{"compound": "a-InGaZnO4 at a low density of 5.24 g/cm³", "system": "Ga atom (bonded to 4 O; 1.80 Å from the defect) at an O vacancy (charge 0; the missing O was bonded to 2 Ga and 1 Zn; nearest metals Ga at 1.7 Å, Ga at 1.8 Å, Zn at 1.9 Å, Zn at 2.9 Å and Zn at 3.6 Å)", "method": "r2SCAN", "remark": "such values missed their lab check; a learned potential made the glass", "⁷¹Ga NMR quadrupolar coupling parameter C_Q [MHz]": -18.6, "asymmetry parameter η of the electric field gradient tensor": 0.83}